compound; case; method; mean separation of the defect's boron atom from 3 neighbouring nitrogen atoms [Å]; mean separation of the defect's oxygen atom from 3 neighbouring aluminum atoms [Å]
w-aluminium nitride; oxygen-for-nitrogen substitution neighboring a boron-for-aluminum substitution, charge +1, Cs symmetry; HSE06 at r2SCAN's lattice; 1.529; 1.836